DFT results

Cr2ReC (R-3m)
functional: DFT-r2SCAN
maximum magnetic moment on an individual atom: 0.77 μ_B
volume magnetization μ0M: 0.00 T
unsigned degree of spin polarisation at EF: 0.00 %
energy change from FM to the most stable non-FM ordering: -14 meV per magnetic atom